{"formula": "ZnInAlS4", "sg": "No. 82", "xc": "DFT (r2SCAN)", "refractive indices for light polarised (across c)": 2.273, "refractive indices for light polarised (along c)": 2.243}
{"formula": "Mn3PtO8", "sg": "No. 166", "case": "temperature: 300 K", "xc": "r2SCAN+U+rVV10", "median free path (heat carriers) [nm]": 150, "median speed (heat carriers) [km/s]": 4.1, "median lifetime (heat carriers) [ps]": 30}
{"formula": "MgAl2Te4", "sg": "No. 82", "case": "electrons in the conduction band", "xc": "HSE06 + spin-orbit coupling", "Seebeck coefficient at 300 K (doping 1e+18 per cm³) [μV/K]": -515, "Seebeck coefficient at 300 K (doping 1e+19 per cm³) [μV/K]": -320, "Seebeck coefficient at 300 K (doping 1e+20 per cm³) [μV/K]": -146, "Seebeck coefficient at 300 K (doping 1e+21 per cm³) [μV/K]": -55}
{"formula": "BaCaTe4", "sg": "P4/nbm", "case": "at 300 K", "xc": "r2SCAN+rVV10", "lattice thermal conductivity [W/(m K)]": 1.4, "isotopically pure lattice thermal conductivity [W/(m K)]": 1.4, "lattice thermal conductivity in 100 nm grains [W/(m K)]": 1.1, "lattice thermal diffusivity [mm²/s]": 1.2, "isochoric heat capacity [MJ/(m³ K)]": 1.17, "heat capacity weighted anharmonic linewidth percent of frequency": 2.5}
{"formula": "YNi4P2", "sg": "No. 136", "xc": "DFT (r2SCAN)", "resistivity rise at 300 K [% per K]": 0.38, "resistivity at 77 K [μΩ cm]": 5.7, "resistivity of 8nm wire along best of three axes at 300 K [μΩ cm]": 50, "current weighted mean free path at 300 K [nm]": 3.7, "Drude lifetime at 300 K [fs]": 14, "electronic thermal conductivity by Wiedemann Franz at 300 K [W/(m K)]": 15}
{"formula": "LaMn3Ga4O12", "sg": "No. 204", "xc": "r2SCAN+U", "isochoric specific heat at 298 K [J/(g K)]": 0.487}
{"formula": "Hf2Pd2GaBi", "sg": "I-42d", "xc": "DFT (r2SCAN)", "highest polar longitudinal frequency [cm-1]": 206}
{"formula": "scheelite-type CaMoO4", "sg": "No. 88", "xc": "hybrid DFT (HSE06)", "electronic permittivity": 3.57, "refractive index": 1.89, "birefringence": 0.003, "reflectance below the gap": 0.095, "electronic polarisability [Å³ per formula unit]": 8.57, "observed": "refractive index = 1.974 (powellite, tetragonal, at 589 nm), size of the birefringence = 0.011 (powellite, at 589 nm)"}
{"formula": "Sc3GaC", "sg": "No. 221", "xc": "DFT (r2SCAN)", "vibrational free energy (50 K) [meV/atom]": 48, "vibrational free energy (100 K) [meV/atom]": 46, "vibrational free energy (200 K) [meV/atom]": 32, "vibrational free energy (298 K) [meV/atom]": 10, "vibrational free energy (600 K) [meV/atom]": -99, "vibrational free energy (1000 K) [meV/atom]": -300}
{"formula": "Sb8Se9S3", "sg": "No. 2", "xc": "r2SCAN + spin-orbit coupling", "remark": "The undoped crystal's own electrons and holes change the coefficient by 10 μV/K or more up to 10¹⁸ per cm³ at 900 K, and the second set's often at heavier doping and lower temperature too. Those values hang on the gap, and on giving electrons and holes the same relaxation time. r2SCAN usually makes a gap too narrow. In the DFT code and without spin-orbit coupling, HSE06 gives these bands a gap of 1.48 eV", "undoped Seebeck coefficient with scattering by density of states (600 K) [μV/K]": -826, "undoped Seebeck coefficient with scattering by density of states (900 K) [μV/K]": -576}
{"formula": "Ag2CdSiTe4", "sg": "No. 121", "case": "p-type transport", "xc": "r2SCAN + spin-orbit coupling", "remark": "The undoped crystal's own electrons and holes change the coefficient by 10 μV/K or more up to 10¹⁸ per cm³ at 600 K and up to 10¹⁹ at 900 K, and the second set's often at heavier doping and lower temperature too. Those values, of which some even have their sign reversed, hang on the gap, and on giving electrons and holes the same relaxation time. r2SCAN usually makes a gap too narrow. HSE06 gives these bands a gap of 0.90 eV", "highest power factor over relaxation time (with a coefficient of at least 100 microvolt per K, 300 K) [×10¹⁰ W/(m K² s)]": 5.4, "highest power factor over relaxation time (with a coefficient of at least 100 microvolt per K, 600 K) [×10¹⁰ W/(m K² s)]": 27}
{"formula": "LaTiTaO6", "sg": "No. 33", "xc": "hybrid DFT (HSE06)", "electronic permittivity": 4.77, "refractive index": 2.18, "birefringence": 0.115, "reflectance below the gap": 0.138, "electronic polarisability [Å³ per formula unit]": 15.1}